DFT results

- the gas-phase reaction SiH3(NHEt) → SiH3 + NHEt: CCSD(T)//PBE0-D3(BJ) (remark: not checked against measurements) BDE_298 399.3 kJ mol⁻¹